Simulation summary

crystal & space group & case & functional & remark & nearest-neighbour Pb–O distance, charge state +1 [angstrom] & Pb off-site displacement, q = +1 [angstrom] & nearest-neighbour Pb–O distance, charge state 0 [angstrom] & Pb off-site displacement, q = 0 [angstrom] & nearest-neighbour Pb–O distance, charge state -2 [angstrom] & Pb off-site displacement, q = -2 [angstrom] \\
\hline
tetragonal BaTiO3 & P4mm & Pb on Ti's site & DD-RSH-CAM & the perfect host is probably unstable at 0 K; this charge state isn't settled & 2.10 & 0.11 & 2.11 & 0.11 & 2.30 & 0.05 \\